Calculations on a free-standing (-111) slab of monoclinic (P21/c) Hf0.5Zr0.5O2 with 6 cation layers (Hf and Zr in alternate planes, bare, doped with 1 N for O and 1 F for O per 44 Å² cell, dopants in the middle layers) with r²SCAN+rVV10 (remark: not checked against measurements) yield a mean number of cations bound to F of 3, an average nearest-neighbor bond length of F of 2.200 angstrom, a mean Bader charge qB of fluorine of -0.80 e, a mean number of cations bound to N of 4, an average nearest-neighbor bond length of N of 2.110 angstrom and a mean Bader charge qB of nitrogen of -1.68 e.